Calculated properties

At the GGA-PBEsol level, Hf4CN3 (Cmmm) shows a largest N–ligand distance in the first coordination shell of 2.277 Å.
At the GGA-PBEsol level, ScInN2 (Pmm2) (-0.75% biaxial strain in the (001) plane) shows a largest N–ligand distance in the first coordination shell of 2.331 Å and a lattice strain Δd/d0 of the (001) planes of 0.469 %.
According to GGA-PBEsol, Sc2AlInN4 (Pmm2) (biaxially strained by -2.4% in the (001) plane) has a largest N–ligand distance in the first coordination shell of 2.338 Å and a lattice strain Δd/d0 of the (001) planes of 1.445 %.
At the GGA-PBEsol level, TaNbCN (Pmm2) (biaxially strained by +1.2% in the (010) plane) shows a largest N–ligand distance in the first coordination shell of 2.292 Å and a lattice strain Δd/d0 of the (010) planes of -0.654 %.
At the GGA-PBEsol level, orthorhombic MgGeN2 (Pna21) (+3% biaxial strain in the (001) plane) shows a largest N–ligand distance in the first coordination shell of 2.159 Å and a lattice strain Δd/d0 of the (001) planes of -2.017 %.
At the GGA-PBE level, GaAlN2 (Cm) (biaxially strained by +1.2% in the (001) plane) shows a largest N–ligand distance in the first coordination shell of 1.991 Å and a lattice strain Δd/d0 of the (001) planes of -0.828 %.
According to GGA-PBEsol, Ge3Si3N8 (Cc) (-1% biaxial strain in the (100) plane) has a largest N–ligand distance in the first coordination shell of 1.854 Å and a lattice strain Δd/d0 of the (100) planes of 0.672 %.
According to GGA-PBEsol, Zr2VN3 (C2/m) (+2% biaxial strain in the (001) plane) has a largest N–ligand distance in the first coordination shell of 2.329 Å and a lattice strain Δd/d0 of the (001) planes of -0.788 %.
According to GGA-PBEsol, GeSi2N4 (Pm) (biaxially strained by +1.2% in the (001) plane) has a largest N–ligand distance in the first coordination shell of 1.844 Å and a lattice strain Δd/d0 of the (001) planes of -0.946 %.
At the GGA-PBE level, BaSiN2 (Cmce) shows a largest N–ligand distance in the first coordination shell of 1.792 Å.
At the GGA-PBE level, YSc2In2N5 (Immm) (biaxially strained by +0.8% in the (001) plane) shows a largest N–ligand distance in the first coordination shell of 2.411 Å and a lattice strain Δd/d0 of the (001) planes of -0.420 %.
According to r2SCAN meta-GGA, Ta3VW2N6 (Pmm2) (biaxially strained by +3% in the (001) plane) has a largest N–ligand distance in the first coordination shell of 2.267 Å and a lattice strain Δd/d0 of the (001) planes of -1.621 %.